Simulation summary

[RPBE ΔSCF on r2SCAN+rVV10 geometries] Ir(111)-(2×2) with 0.25 ML of O in fcc sites, Cl atom (bonded to Ir of the surface) of reacted PCl3 (split into Cl2P (on Ir and O) and Cl (on Ir)), coverage 0.98 per nm² (remark: its lab check passed, but had no case like this; other products may be lower): binding energy Eb of the chlorine 2p3/2 level with respect to the Fermi energy after calibration to one experimental line = 197.01 eV
[PBEsol ΔSCF on r2SCAN+rVV10 geometries] clean amorphous InGaZnO₄ surface, Cl atom (in Cl3Si; bonded to Si, and to Zn of the surface) of reacted SiCl4 (split into Cl3Si (on O and Zn) and Cl (on Ga)), coverage 0.86 per nm² (remark: its lab check passed, but had no case like this; one small patch, and a learned potential made the glass; other products may be lower): Cl 2p3/2 core-electron binding energy (CEBE) from the adsorbate-free substrate's vacuum level on a scale anchored to one measured line = 206.20 eV
[PBEsol ΔSCF on r2SCAN+rVV10 geometries] hydroxyl-terminated α-Al₂O₃(0001) at a bridging OH coverage of 15.3 nm⁻², Cl atom (in AlCl2; bonded to Al; accepting an H bond from O; one of 2 alike) of the adsorbed product of the step O-H* + AlCl3 → O-AlCl2* + HCl, coverage 0.73 per nm² (remark: its lab check passed, but had no case like this; the product may have lower forms): Cl 2p3/2 core-electron binding energy (CEBE) from the adsorbate-free substrate's vacuum level on a scale anchored to one measured line = 202.46 eV
[PBEsol ΔSCF on r2SCAN+rVV10 geometries] chlorinated monoclinic HfO2(-111), with 2.3 terminal Cl and 6.9 bridging Cl per nm², surface Cl atom (bonded to 2 Hf; 0.5 Å below the surface's top heavy atom; one of 6 alike) (remark: its lab check passed, but had no case like this): Cl 2p3/2 core ionization energy (vacuum-level reference, calibrated using one measured peak) = 204.95 eV